{"compound": "amorphous InGaZnO4 (cooled at 270 K/ps)", "system": "In atom (bonded to 6 O; 2.92 Å from the defect) at an O vacancy holding two H (charge 0; as two H on metals; the missing O was bonded to 2 In and 1 Ga; nearest metals Ga at 1.8 Å, In at 2.3 Å, Zn at 2.8 Å, In at 2.9 Å and Zn at 3.5 Å)", "method": "DFT (r2SCAN)", "remark": "such values missed their lab check, which had only other elements; a learned potential made the glass; includes a lasting rearrangement of the glass", "¹¹⁵In quadrupole coupling C_Q (eQV_zz/h) [MHz]": -151, "electric-field-gradient (EFG) asymmetry η": 0.80}